Crystal & Space group & Case & Theory & Remark & Result & experiment \\
\hline
HgCd2STe2 & P3m1 & - & PET-OMat-S (machine-learned potential) & - & lowest optical phonon at the zone centre (negative if imaginary) 22.16 cm⁻¹ & - \\
tetragonal C2NbTi & No. 123 & +4.5% biaxial strain in the (001) plane & PBEsol & - & volume 11.3 Å³/atom & - \\
hexagonal CoS2Sb6 & No. 189 & - & PBEsol & - & computed band gap 0.00 eV & - \\
rhombohedral ordered Mg0.5Zn0.5Se & No. 166 & -2% uniaxial strain along [0001] & PBE & - & lowest optical phonon at the zone centre (negative if imaginary) 41.29 cm⁻¹ & - \\
rhombohedral ordered CdSe0.5Te0.5 & No. 166 & - & WC & - & density of states within about 0.2 eV of the Fermi level 0.324 states/eV per atom; mean Fermi velocity 4.689 10⁵ m/s & - \\
K2TaNbO6 & Fm-3m & - & LDA & - & electron effective mass 0.38 m_e & - \\
1T-HfSe2 & P-3m1 & - & GW (G₀W₀@PBE) & - & computed band gap 0.95 eV & band gap 1.13 eV \\
orthorhombic Ag2AuBi2 & No. 64 & +2.4% biaxial strain in the (100) plane, other dimensions held & PBEsol & - & energy relative to the unstrained cell 14.27 meV/atom; mean in-plane stress, positive in tension 3.944 GPa & - \\
trigonal AuCu2In3 & No. 164 & - & PBE & - & volume 21.0 Å³/atom & - \\
hexagonal AlAsBN & No. 187 & - & PET-MAD-S 1.6+D3(BJ) (machine-learned potential) & doubtful: it relaxed to a cell whose proportions differ from the given one's by over 8% & elastic constant C44 4.08 GPa; Poisson's ratio (Hill average) 0.261 & - \\
cubic HgTe & No. 216 & - & WC & - & shear modulus (Hill average) 13.74 GPa; Young's modulus (Hill average) 37.17 GPa; elastic constant C11 52.16 GPa; elastic constant C12 36.85 GPa; elastic constant C44 20.33 GPa; Poisson's ratio (Hill average) 0.352 & shear modulus 14.6 GPa (290 K, Hill average from single-crystal stiffnesses), Young's modulus 39.4 GPa (290 K, Hill average from single-crystal stiffnesses), C11 54.8 GPa (zincblende, 290 K), C12 36.76 GPa (single crystal, 290 K, ultrasonic), C44 20.4 GPa (single crystal, 290 K), Poisson's ratio 0.35 (290 K, Hill average from single-crystal stiffnesses) \\
trigonal ordered Ge0.5Si0.5O2 & No. 150 & at 6 GPa & HSE06@PBE & - & computed smallest direct gap 6.264 eV & - \\
orthorhombic HfSe4Sn & No. 74 & - & PET-OMAD-S (machine-learned potential) & - & formation energy -0.79 eV/atom & - \\
tetragonal Na2NbO6Ta & No. 123 & - & MACE-MPA-0+D3(BJ) (machine-learned potential) & - & elastic constant C44 71.32 GPa; Poisson's ratio (Hill average) 0.272; longitudinal speed of sound in a polycrystal 7.664 km/s; transverse speed of sound in a polycrystal 4.286 km/s; elastic Debye temperature 611.0 K & - \\
pyrochlore Cd2Nb2O7 & - & - & TPSS & - & electron effective mass 0.33 m_e & - \\
Ta6AgAl & Pm-3 & +1.5% biaxial strain in the (001) plane & LDA & - & density 14.80 g/cm³; mean distance to the nearest neighbour 2.634 Å; shortest distance from Al to its first shell of neighbours 2.849 Å; longest distance from Al to its first shell of neighbours 2.898 Å; strain normal to the (001) plane -1.004 % & - \\
orthorhombic BaO3SrZn & No. 44 & at 3 GPa & PBEsol & - & volume 15.7 Å³/atom & - \\
orthorhombic HfN4NbTa2 & No. 65 & at 6 GPa & PBEsol & - & density of states within about 0.2 eV of the Fermi level 0.375 states/eV per atom & - \\
OSn & - & 2D sheet & PBE & without LO-TO splitting & highest zone-center phonon 505 cm-1 & - \\
orthorhombic HgMg2STe3Zn & No. 25 & - & MACE-MPA-0 (machine-learned potential) & - & volume 31.2 Å³/atom & - \\
hexagonal GeIrRu & No. 194 & - & PW91 & - & density of states within about 0.2 eV of the Fermi level 0.705 states/eV per atom & - \\
CdSe & F-43m & on the lattice of CdS & GLLB-SC & - & computed band gap 1.77 eV & unstrained CdSe (sphalerite, F-43m): band gap 1.7 eV (300 K, direct) \\
tetragonal Ge2HfTa & No. 123 & - & r2SCAN & - & volume 18.7 Å³/atom & - \\
Pt2Fe3 & C2/m & on the lattice of Mn2Fe3 & PBE & - & magnetic moment 1.30 μB/atom & - \\